formula; symmetry; case; theory; remark; Hall carrier density at 295 K from the absolute value of the average Hall coefficient [×10²² cm⁻³]; μ_H(295 K) per nm of mean free path [cm² V⁻¹ s⁻¹]
SrAl2; Imma; r2SCAN structure, axes a < c < b; r2SCAN + Boltzmann transport with a constant mean free path; "this method missed its lab check; the bands' parts of the mean Hall coefficient nearly cancel, so unequal scattering could change even its sign; so anisotropic that a polycrystal's value can lie far from the mean"; 1.58; 0.738
cubic Li2AgIn; F-43m; r2SCAN-optimized geometry; PBEsol + Boltzmann transport with a constant mean free path; the same calculation in r2SCAN missed its lab check; 9.48; 0.672
Pd3Si; Pnma; r2SCAN structure, axes c < a < b; PBEsol + Boltzmann transport with a constant mean free path; the same calculation in r2SCAN missed its lab check; 3.93; 0.515
hexagonal Li2ZnSi; P6_3/mmc; r2SCAN-optimized geometry; LAK + Boltzmann transport with a constant mean free path; "the same calculation in r2SCAN missed its lab check; so anisotropic that a polycrystal's value can lie far from the mean"; 0.930; 1.35